DFT results

| crystal | symmetry | case | theory | remark | result |
|---|---|---|---|---|---|
| La2NiSb | Pnma | (101) surface | r2SCAN+rVV10 | - | γ_surf 0.98 J/m2 |
| crystal of GaAs with zinc doping of 10^19.5 per cm³, thermally annealed at 400 °C following 500 °C growth at anion share 0.2 under hydrogen at 10^−1 bar | - | - | r2SCAN | in holes, at the solubility limit | log10 of the maximum achievable doping in cm⁻³ 19.62 |